First-principles data

the gas-phase dissociative ionization e⁻ + IrCp(CO)(PF3) → IrCp(CO)⁺ + PF3 + 2 e⁻ / ωB97M-V//ωB97X-D3(BJ) (remark: not checked against measurements) / reaction threshold energy from thermochemistry at 0 K: 9.79 eV